Task: estimate the PET-MAD-S 1.6+D3(BJ) (machine-learned potential) result for NaLi3H4Se4 [C2, monoclinic].
Answer: bulk modulus B 18 GPa

Task: estimate the PET-OMAD-S+D3(BJ) (machine-learned potential) result for Zn6TeS4Se [Cm, monoclinic].
Answer: bulk modulus B 74 GPa

Task: estimate the GGA-PBEsol result for SrPd2Al [Pmmn, orthorhombic].
Answer: bulk modulus B 60 GPa

Q: What does SevenNet-0 (machine-learned potential) give for In2Si2S3O3 [P1, triclinic]?
A: The bulk modulus B is 47 GPa.